crystal, symmetry, functional, result
monoclinic Ba4Ta2S9 (barium tantalum sulfide), P2/c, r2SCAN, density ρ 4.76 g/cm^3; E_hull (compound itself excluded from the hull) -14 meV/atom; crystal binding energy relative to isolated atoms 5.29 eV atom⁻¹
tetragonal MoCuSi (molybdenum copper silicide), P4/nmm, r2SCAN, density ρ 7.91 g/cm^3; crystal binding energy relative to isolated atoms 4.91 eV atom⁻¹; density of states at the Fermi energy 0.509 per eV per atom